Simulation summary

HSE06 hybrid DFT gives substitutional Li on the Hf site (Li_Hf) in baddeleyite-type hafnium oxide (total spin moment of 0 μB in the -1 charge state and 1 μB in the -2 charge state, with a metastable structure in the -2 charge state) (remark: one charge is never the lowest (negative U)) a total mass-weighted distortion ΔQ (-1/-2) of 6.91 amu^½ Å and a peak atomic displacement for the -1/-2 charge-state pair of 0.91 Å.